Calculated properties

Si3N4(0001) (beta phase) with surface concentrations of 6.0 × 10¹⁴ F/cm² and 6.0 × 10¹⁴ NH/cm², reaction Si* + F* + HNMe2(g) → Si(NMe2)* + HF(g) at a top Si atom (originally bonded to 3 N and 1 F), surface unit cell of 1.50 nm²
functional: HSE06-D3(BJ)//r²SCAN+rVV10
remark: not checked against measurements
energy change on ligand uptake: 0.85 eV

ZrReSi (zirconium rhenium silicide) (P-62m), r2SCAN-relaxed structure
functional: r²SCAN + spin-orbit coupling
⟨v_F⟩: 3.50 ×10⁵ m/s

Σ75 (7-51)[11-2] symmetric tilt grain boundary in bcc W
functional: r²SCAN
largest interstitial site radius, taken to the nearest atomic centre rather than the atom's surface: 2.15 Å

the reaction CH3O* → HCHO* + H* on Si/Ti-terminated C54-TiSi2(131) (axes a < b < c)
functional: rev-vdW-DF2
remark: this method missed its lab check; the surface itself rearranges; the barrier may be too low, as DFT didn't follow the whole path
activation energy (E_a) relative to the adsorbed reactant state: 1.39 eV

3C-SiC (F-43m), Fe on Si's site, in its lowest form at each charge
functional: HSE
remark: it may have changed its form; not checked against measurements
ΔE_form (-1% strain, uniaxial stress ∥ [110], q = 0, most stable orientation): -31 meV

elementary step MoONCl2* + H* → MoONCl* + HCl* on β-Mo2N(001) with mixed Mo/N termination
functional: rev-vdW-DF2
remark: this method puts whole depositions too far uphill
reaction energy for separately adsorbed reactants and products: 2.00 eV

gas-phase abstraction Ru(CH2CHCHCH2)(PhEt) + OH → Ru(cyclo[C(CHCH3)CHCHCHCHCH])(CH2CHCHCH2) + H2O, PhEt: ethylbenzene
functional: PBE0-D3(BJ)//ωB97X-D3(BJ)
remark: the same calculation in ωB97M-V missed its lab check on activation energies
298 K activation enthalpy for the doublet channel measured from the separated-reactant asymptote: -66.8 kJ mol⁻¹

gaseous chlorodimethylindium (InMe2Cl), In atom (bonded to 2 C and Cl), isolated, in vacuum
functional: r²SCAN ΔSCF on r²SCAN+rVV10 geometries
remark: its lab check passed, but lacked some of these elements
In 3d5/2 CLS w.r.t. In bound to 3 C in gaseous Me3In: 0.99 eV
initial-state part of the In 3d5/2 shift (relative to In bonded to 3 C in gaseous InMe3): 0.95 eV
final-state (screening) part of the In 3d5/2 shift (relative to In bonded to 3 C in gaseous InMe3): 0.04 eV

V_O defect in the interface region of a-Al2O3 on a-SiO2, 3-coordinated site (all Al) in amorphous Al2O3, 4.1 Å away from interface 2
functional: HISS
remark: one site in one model; a metastable level in HSE06; includes a wider rearrangement of the stack; the carrier is trapped on other atoms nearby; not converged with the cell's size; an unsure charge correction; a lower structure may be missing; the same calculation in HSE06 missed its lab check
E_t − E_v (+2/+1), a-Al2O3: 5.32 eV

Si-terminated hexagonal MoSi2(10-11) covered with atomic nitrogen, 1.07 nm² surface supercell
functional: r²SCAN+rVV10//rev-vdW-DF2
remark: not checked against measurements; lies above a mixture of thinner and denser layers in rev-vdW-DF2
adlayer formation energy per adsorbate at 3.7/nm², with gas-phase N2 as the reference state: -0.76 eV

H2O adsorbate on TaSi2(10-12), Si-terminated
functional: rev-vdW-DF2
shortest O–Ta bond length between adsorbate and surface: 2.42 Å
internal O-H bond length of the adsorbate: 0.98 Å

zircon-type hafnium silicate, H in an interstitial position (H_{i}), charge +1, atom: Si with 4 O at 1.60 to 1.71 Å, 2.2 Å from the defect
functional: HSE06 ΔSCF on r²SCAN geometries
remark: such values missed their lab check; the frozen core may make Si's shifts 10 to 20% too large
Si 2p binding energy shift with respect to the pristine bulk: 0.91 eV

magnesium-doped Hf0.5Zr0.5O2 in the polar Pca2_1 phase, Mg on 6.25% of cation sites with compensating V_O on 3.12% of O sites, (001) epitaxial film, -2% biaxial strain, alloy modeled by one Hf15Zr15Mg2O62 SQS
functional: r²SCAN+rVV10
remark: not checked against measurements
average low-frequency dielectric constant at constant strain: 23.3
out-of-plane static relative permittivity of the film, strain-clamped: 28.6
mean optical dielectric constant: 4.77
clamped static relative permittivity along a (long axis): 19.0
κ along b (static, fixed strain): 22.3
static dielectric constant along the polar c axis at fixed strain: 28.6

non-crystalline RuO2 skin on Ru(0001) carrying 3.8 OH groups per nm² (native oxide of ruthenium, modelled), tricarbonyl(trimethylenemethane)ruthenium adsorbed on a full inhibitor layer of butanethiol (bound by BuSH + OH* → C4H9S* + H2O; 3.8 per nm²), less one molecule per cell,, 1.57 nm² surface unit cell
functional: transition-state theory on r²SCAN+rVV10
remark: not checked against measurements; its electronic state is in doubt; one patch of a glass that a learned potential made; the reference layer relaxed to a lower form; with estimated vibrations
Arrhenius desorption activation energy of the intact molecule at 250 °C: 0.47 eV
log10 of the prefactor of molecular desorption in s⁻¹ at 250 °C: 17.6
log10[k_des,mol (s⁻¹)] at 150 °C: 11.9
log10[k_des,mol (s⁻¹)] at 250 °C: 13.0

wurtzite Al0.67Sc0.33N with Ca on 4.17% of the cation sites and O on 4.17% of the anion sites, stress-free, one quasi-random Al30Sc16Ca2N46O2 cell, lowest unconstrained path found for polarization reversal in 48 formula units
functional: HSE06 on r²SCAN+rVV10 geometries
remark: not checked against measurements
ΔE_sw (switching barrier): 61.6 meV per formula unit

beryllium oxide (BeO) (P63mc), (11-20) prismatic stacking fault, R = 1/2[1-101], 30 Å between successive fault planes
functional: TASK on r²SCAN geometries
remark: not checked against measurements
calculated band gap of the unfaulted crystal: 9.925 eV

amorphous Si2N2O with 1.7 NH2, 3.4 OH and 3.4 NH per nm², Si3H8 adsorbed, 1.18 nm² cell
functional: HSE06-D3(BJ)//r²SCAN+rVV10
remark: not checked against measurements; one patch of a glass that a learned potential made; the slab has a lower form
adsorption energy for molecular (undissociated) adsorption, negative if favourable: -0.73 eV

a-In–Ga–Zn–O with cation ratio In:Ga:Zn = 3:1:2, O atom (bonded to 1 In, 1 Ga and 1 Zn; 3.92 Å from the defect) at an O vacancy holding one H (charge -1; as H on metal; the missing O was bonded to 3 In; nearest metals In at 1.5 Å, In at 2.2 Å, Ga at 2.5 Å, In at 2.7 Å and In at 3.5 Å)
functional: r²SCAN
remark: such values missed their lab check; a learned potential made the glass; it may ionize in a larger cell; metals trap two of the electrons, and in HSE06 such forms are almost never as stable as charge +1; includes a lasting rearrangement of the glass
oxygen-17 quadrupolar coupling C_Q: 5.21 MHz
asymmetry η_Q of the quadrupole coupling tensor: 0.66

Pca2₁ ZrO2 with 6.25% Y on cation sites and 3.12% F on anion sites, unstressed, a single quasi-random Zr30Y2O62F2 supercell, uniform P reversal in which polar and spacer layers trade places
functional: r²SCAN
remark: not checked against measurements
ΔE_sw (switching barrier): 54.6 meV per formula unit
energy of the polarization-reversed state with respect to the starting state, for a fixed dopant arrangement: 34.1 meV per formula unit
spontaneous polarization P_s (half the switched charge along c): 48.4 μC/cm2

hydroxylated monoclinic HfO2(-111), with 2.3 terminal OH and 2.3 bridging OH per nm², etch step *Hf + *OH + HCl(g) → *Hf-Cl + H2O(g) (HCl turning OH into H2O), 1.31 nm² cell
functional: r²SCAN+rVV10
remark: not checked against measurements; a barrierless path may exist; a lower path may exist
activation energy from the adsorbed state: 0.05 eV
transition-state energy relative to the separated reactants: -0.56 eV

indium phosphide (InP), substitutional Ir impurity at the In site (Ir_{In}), N↑ − N↓ equivalent to 2 μB at q = 0 and 3 μB at q = -1
functional: HISS
remark: the spin is unsure; such values missed their lab check
full width at half maximum of the emission band at 0 K for electron capture at charge 0: 0.15 eV
spectral width of the emission at T = 0 K (h⁺ capture, initial q = -1): 0.15 eV

gas-phase reaction Hf(vinyl)4 → Hf(vinyl)3 + vinyl
functional: a collision-limit estimate on r²SCAN-D4//PBE0-D3(BJ)
remark: not checked against measurements
log10(k∞,max/s⁻¹) at 200 °C: -17.3
log10(k∞,max/s⁻¹) at 300 °C: -10.9
log10(k∞,max/s⁻¹) at 400 °C: -6.4

two-atom system of uncharged Li and Hg in free space, most stable electronic state found, E = 0 for the dissociated atoms
functional: scalar-relativistic PBE0
remark: not checked against measurements
interatomic potential at 0.9 Å: 59.19 eV
interatomic potential at 1 Å: 38.97 eV
interatomic potential at 1.1 Å: 26.13 eV
interatomic potential at 1.2 Å: 17.86 eV
interatomic potential at 1.3 Å: 12.42 eV
interatomic potential at 1.4 Å: 8.737 eV

amorphous Al2O3 with 7.2 OH per nm², full inhibitor layer of tris(dimethylamino)(methyl)silane (bound by SiMe(NMe2)3 + H* → SiC5H15N2* + C2H7N), 1.11 nm² cell, 1.8 molecules per nm²
functional: HSE06-D3(BJ)//r²SCAN+rVV10
remark: r2SCAN+rVV10 missed its lab check on layers' densities and losses; one patch of a glass that a learned potential made; the full layer is bonded otherwise than a lone molecule; the slab has a lower form
reaction energy per molecule, averaged over the layer: -1.54 eV
energy change on re-adsorption of the most loosely bound inhibitor molecule: -1.48 eV